Simulation summary

1. B-Ta2O5, Cl_O defect, 4e site, 2-fold Ta coordination, ⟨d⟩ = 1.91 Å: HSE06 nearest-neighbour distance d_NN of Cl (neighbour: Ta), charge +1 2.44 Å, off-center distance of the Cl dopant, charge state +1 0.52 Å, nearest-neighbour distance d_NN of Cl (neighbour: Ta), charge 0 2.40 Å, off-center distance of the Cl dopant, charge state 0 0.57 Å